- aqueous Si(CH2SiH3)2F-CH2SiH3 + HF reaction (Si-C cleavage, SiC or SiCO cluster model), 3 added explicit waters, c(etchant) = 1 mol/L, along the associative path: PBE0-D3(BJ)/SMD//B3LYP-D4 (remark: this method missed its lab check) overall free-energy barrier ΔG‡ (25 °C, largest climb from the reactants or any earlier minimum) 164.2 kJ/mol, per-bond log10 TST rate (rate in s⁻¹) for 1 M etchant at T = 25 °C -16.0
- Sc-substituted wurtzite AlN (45.8% cation-site substitution), no applied stress, one quasirandom Al26Sc22N48 supercell, single-domain homogeneous reversal by way of the h-BN-type structure: r²SCAN (remark: not checked against measurements) polarisation switching barrier 36.5 meV per formula unit, energy of the switched state referenced to the as-built state, dopants staying on the same sites -2.2 meV per formula unit
- Ta2Si (ditantalum silicide) (space group I4/mcm), randomly located silicon vacancy defects (V_Si), c = 6.2/100 per lattice site, or 19% relative to Si sites only: GGA-PBEsol RMS atomic displacement from lattice sites 0.10 Å, largest principal strain against the perfect crystal at equal volume (in any cell, uncertain by up to 2 points) 0.5 %
- O interstitial in amorphous In-Zn-O (In:Zn = 1:1), peroxide dumbbell when relaxed at charge 0, O–Zn 2.12 Å and O–In 2.19 Å at one end, O–In 2.25/2.34/2.55 Å at the other: HISS (remark: a learned potential made the glass; not checked against measurements, and a related check on crystals missed; a single hole may be bound too weakly; one site in one model; includes a lasting rearrangement of the glass) effective U of the defect -1.32 eV